NaPb3PmO5 (space group Pmna) / r²SCAN (remark: 4f moments left out) / total magnetic moment per atom 0.00 μB/atom
BNO4 (space group P21/c) / r2SCAN+rVV10 / total magnetic moment per atom 0.00 μB/atom
Ti4Cr2Sn2Ge3 (space group Ibam) / r²SCAN / total magnetic moment per atom 0.00 μB/atom
TlGaSn7 (space group P-43m) / r2SCAN+rVV10 / total magnetic moment per atom 0.00 μB/atom
CoFe2F8 (space group C2/m) / r2SCAN+U / total magnetic moment per atom 0.00 μB/atom
Cr2InAs3 (space group P3m1) / r2SCAN+rVV10 / total magnetic moment per atom 0.01 μB/atom
BiPtAlSe4 (space group P21/m) / r2SCAN+rVV10 / total magnetic moment per atom 0.00 μB/atom
TaVO5 (space group P4/n) / r²SCAN / total magnetic moment per atom 0.00 μB/atom